Computed values

According to transition-state theory on rev-vdW-DF2//r2SCAN+rVV10, (diisopropylamino)silane adsorbed on a full inhibitor layer of aniline (bound by aniline → C6H6N* + ½ H2; 5.4 per nm²), less one molecule per cell, on bare Cu(111) (1.48 nm² cell, gas at 10 Pa) (remark: not checked against measurements; with estimated vibrations) has a log10 of the fractional coverage of physisorbed or chemisorbed intact molecules in equilibrium with the gas at 250 °C, not counting reactions of -10.9.
At the DFT-r2SCAN level, interstitially incorporated Ti in amorphous Cu₅₀Ta₅₀ (largest-void insertion with ionic relaxation, mean of the per-site values) (remark: a learned potential made the glass) shows a Bader charge of Ti at the saddle point of the lowest-barrier hop of 1.01 e, a V_B(Ti) at the TS of the lowest-E_a hop of 11.1 Å³, a magnetic moment on Ti at the transition state for the lowest-energy-barrier hop of 0.0 μB and a nearest-neighbour distance of Ti at the saddle point of the lowest-barrier hop of 2.41 angstrom.
According to DFT-r2SCAN, an In atom (with a share of the trapped electrons; neighbours O at 2.14, 2.23, 2.23, 2.26 and 2.48 Å; nearest metal Zn at 3.07 Å; 3.73 Å from the defect) at interstitial H (charge -1; as a hydroxyl; nearest metals Zn at 2.6 Å, In at 2.7 Å, In at 2.8 Å, Zn at 2.9 Å and In at 3.1 Å) in a-InZnO (In:Zn = 2:1) (remark: a learned potential made the glass; it may ionize in a larger cell; metals trap two of the electrons, and in HSE06 such forms are almost never as stable as charge +1) has a Δn_s in the atomic sphere relative to the same atom without the defect of 0.05.
According to HSE06 on r2SCAN geometries, a Zn atom (neighbours O at 1.95, 1.97, 1.99 and 2.16 Å; H at 1.75 Å; nearest metal Ga at 2.85 Å; 1.75 Å from the defect) at interstitial H (charge 0; as H on metal; nearest metals Zn at 1.7 Å, Ga at 2.8 Å, Ga at 2.8 Å, Zn at 3.0 Å and Zn at 3.1 Å) in amorphous phase of In-Ga-Zn-O with 1:3:2 cation stoichiometry (remark: a learned potential made the glass; the structure isn't a minimum in HSE06; this form is never the stable one in HSE06) has a s-orbital spin population in the atom's PAW sphere of -0.007 electrons, a n_p↑ − n_p↓ within the atomic PAW sphere of 0.020 electrons and a l = 2 spin population in the atom's PAW augmentation sphere of 0.065 electrons.